{"formula": "CsRb₂CdF₅", "sg": "No. 71", "xc": "HSE06+BSE", "binding energy of the lowest Q = 0 exciton [eV]": 1.495, "E_opt (first bright exciton) [eV]": 5.483, "strong-absorption onset (α = 10 μm⁻¹) [eV]": 5.357, "589 nm reflectivity [%]": 4.383, "refractive index n (λ = 589 nm)": 1.530}
{"formula": "Ge2SeTe", "case": "sheet, -0.75% biaxial strain in its plane", "xc": "DFT (LDA)", "E_strained − E_unstrained [meV atom⁻¹]": 1.074, "avg. in-plane σ2D (tension > 0) [N/m]": -0.531}
{"formula": "DyRuNi", "sg": "No. 74", "xc": "BEEF-vdW", "mean density of states in a window of roughly ±0.2 eV centred on EF [states/eV per atom]": 1.967, "spin polarization around the Fermi energy [%]": -60.66, "largest on-site spin moment [Bohr magnetons]": 4.617}
{"formula": "Hf2ZrO", "sg": "Cc", "case": "+1% biaxial strain in the (001) plane", "xc": "r²SCAN+D3(BJ)", "atomic volume [A^3/atom]": 17}